Calculated properties

PBEsol predicts that monoclinic BiS₂ in C2/c has a volume per atom of 24.4 A^3/atom.
r2SCAN+rVV10 predicts that rhombohedral InB₄P₃As₂ in R3m has a volume per atom of 14.8 A^3/atom.